Computed values

formula  symmetry  case  theory  remark  result
a 5-atom Ti cluster on bare MgO(100)  -  lowest form found, unreacted with the surface  rev-vdW-DF2  the same calculation in r2SCAN+rVV10 missed its lab check  energy gain per atom on clustering of isolated adatoms (positive if clustering is favorable) 1.74 eV; ΔE for detaching one adatom to infinite separation on the surface 2.45 eV; E_f/atom, referenced to the bulk metal 1.87 eV; cohesive energy per atom of the adsorbed cluster, including its bonding to the surface, vs. free atoms (positive = bound) 3.51 eV; E_frag (3 + 2 atoms, fragments adsorbed) 3.36 eV
gaseous VOCl2  -  name: dichlorooxovanadium  ωB97M-V without VV10//ωB97X-D3(BJ)  -  dipole moment 0.19 D
uncovered (111) face of iridium  -  surface Ir atom (bonded to 9 Ir, and to Ti of the adsorbate; 0.1 Å above the adsorbate-free surface's top heavy atom; one of 3 alike) beside the adsorbed product of the step TiCl3* → TiCl2* + Cl* (earlier: TiCl4 dissociates at its bond to Cl), adsorption density 0.98 nm⁻²  r2SCAN ΔSCF on r2SCAN+rVV10 geometries  its lab check passed, but had no case like this; the product may have lower forms  Ir 4f7/2 core-electron binding energy (CEBE) from E_F on a scale anchored to one measured line 60.49 eV; Ir 4f7/2 CLS relative to the substrate component -0.32 eV; initial-state contribution to the Ir 4f7/2 core-level shift relative to the substrate peak -0.48 eV; core-hole screening contribution to the Ir 4f7/2 BE shift relative to the substrate signal 0.16 eV
Al3Nb (101)  I4/mmm  outer planes as cut: Nb/Al/Al/Al at depths of 0.0/0.9/1.8/2.6 Å, axes: 3.8 × 3.8 × 8.6 Å  rev-vdW-DF2  not checked against measurements  specific surface energy (at mid-range chemical potentials) 3.38 J/m2; specific surface energy (Al-poor limit) 3.05 J/m2; specific surface energy (Al-rich limit) 3.71 J/m2
InP  -  In vacancy defect, charge -2, spin 1/2, about C3v symmetry, nucleus: P with 3 In at 2.56 Å, with the most spin  r2SCAN on HSE06 geometries  the isotropic part lacks core polarization  ³¹P Fermi contact hyperfine constant 404 MHz; axial hyperfine parameter b of phosphorus-31 (with A∥ = a + 2b) 222 MHz
HCl adsorbed on Si/Ti-terminated Ti5Si3(0001)  -  -  rev-vdW-DF2  this method missed its lab check on binding energies; the program warned about an electronic state  Gibbs adsorption energy within the harmonic approximation at 200 °C and 10 Pa 0.53 eV; Gibbs adsorption energy within the harmonic approximation at 300 °C and 10 Pa 0.72 eV; Gibbs adsorption energy within the harmonic approximation at 400 °C and 10 Pa 0.92 eV
the reaction ZnCl* + H* → Zn* + HCl* on Ru(0001)  -  -  RPBE//rev-vdW-DF2  this method puts whole depositions too far uphill  surface reaction energy ΔE, each adsorbate in its own cell 1.66 eV
aqueous species FeCl5(H2O)²⁻  -  total spin 5/2 in an octahedral environment  B3LYP-D4/C-PCM with 12 explicit outer waters  -  average bond distance r(Fe–Cl) 2.426 Å; average Fe–O_w bond distance 2.122 Å; no. of H-bonds donated to outer H₂O 2; number of hydrogen bonds donated to the solute by outer-shell water molecules 8
electron-induced ion-pair dissociation of gaseous SiCl3(NiPr2) into the SiCl3⁻ anion and a rearranged NiPr2⁺ cation  -  -  B2GP-PLYP-D3(BJ)//ωB97X-D3(BJ)  not checked against measurements  reaction threshold energy from thermochemistry at 0 K 6.33 eV
electron-impact ion-pair formation from gas-phase SeHF giving SeF⁺ and H⁻  -  -  r2SCAN-D4//ωB97X-D3(BJ)  not checked against measurements  reaction threshold energy from thermochemistry at 0 K 12.08 eV
bare C54-phase TiSi2(001)  -  Hf atom (bonded to 3 N and 2 C, and to 2 Si of the surface) of intact adsorbed HfCp(NMe2)3, adsorption density 0.64 nm⁻²  r2SCAN on r2SCAN+rVV10 geometries  the thin slab distorts; the surface is metastable, as it has a lower form; partly dissociated, with a bond stretched by over 18%  initial-state Bader charge of Hf (no core hole) 2.15 e; final-state Bader charge of Hf, including the core-hole charge 1.81 e; Bader electrons gained by the adsorbate upon core-hole creation (overestimates the charge transfer) 1.10
m-ZrO2  -  Zr vacancy defect, charge -3, spin 1/2, about C1 symmetry, nucleus: Zr with 7 O at 2.07 to 2.25 Å, 3.2 Å from the atom with the most spin  HSE06  this charge is never the stable one; the isotropic part is numerically unsure by about 3 MHz; the isotropic part lacks core polarization  ⁹¹Zr principal hyperfine coupling constant of smallest magnitude 1.98 MHz; A(⁹¹Zr) principal value (middle in magnitude) 2.14 MHz; ⁹¹Zr principal hyperfine coupling constant of largest magnitude 2.26 MHz
the gas-phase reaction Be(NEt2)2 → Be(NHEt)(NEt2) + C2H4  -  -  ωB97M(2)//PBE0-D3(BJ)  not checked against measurements  single-step enthalpy barrier at 298 K 288.7 kJ mol⁻¹
gas-phase reaction NbF2 → NbF + F  -  -  a collision-limit estimate on ωB97M(2)//PBE0-D3(BJ)  not checked against measurements  log10 of the upper limit to the high-pressure-limit rate constant (s⁻¹) at 200 °C -55.6; log10 of the upper limit to the high-pressure-limit rate constant (s⁻¹) at 300 °C -43.0; log10 of the upper limit to the high-pressure-limit rate constant (s⁻¹) at 400 °C -34.2
initially bare wurtzite ZnO(10-10) with 0.7 O/nm² each replaced by 2 F  -  1.34 nm² slab cell  r2SCAN+rVV10  from a provisional projection  mean ICOHP of the intact Zn–O back bonds before modification, for surface Zn bonded to 1 F of the added atoms -2.12 eV; bond-averaged ICOHP for intact back bonds from surface Zn with 1 added F to neighboring O, after modification -2.16 eV
WSi2  I4/mmm  C11b phase, tensile loading in the [100] direction at a fixed hydrostatic pressure of −2 GPa, remaining stresses relaxed, stress and strain measured from the hydrostatically loaded crystal  r²SCAN  past the first instability in r2SCAN  length of the most stretched Si–Si bond at 15% tensile strain 2.765 Å; length of the most stretched Si–Si bond at 15.6% tensile strain 2.770 Å; length of the most stretched Si–Si bond at 16.2% tensile strain 2.776 Å; length of the most stretched Si–Si bond at 16.9% tensile strain 2.780 Å; length of the most stretched Si–Si bond at 17.5% tensile strain 2.784 Å